DFT results

| Formula | Symmetry | measured | Method | Result |
|---|---|---|---|---|
| FeVMoO7 | P-1 | - | r2SCAN+U | mass density 3.63 g/cm³; energy relative to competing phases 7 meV/atom |
| Al3AgCa3Ge2 | P-62m | - | r2SCAN meta-GGA | mass density 4.00 g/cm³; energy relative to competing phases -25 meV/atom; atomisation energy per atom 3.62 eV atom⁻¹; DOS(EF) 0.16 per eV per atom |
| GaN (gallium nitride) | - | density = 6.07 g/cm³ (hexagonal), cohesive energy = 901 kJ/mol (heats of formation) | r2SCAN meta-GGA | mass density 6.09 g/cm³; energy relative to competing phases -625 meV/atom; atomisation energy per atom 4.44 eV atom⁻¹ |
| Bi6MoO12 | R-3 | - | r2SCAN meta-GGA | mass density 8.75 g/cm³; energy relative to competing phases 31 meV/atom; atomisation energy per atom 4.29 eV atom⁻¹ |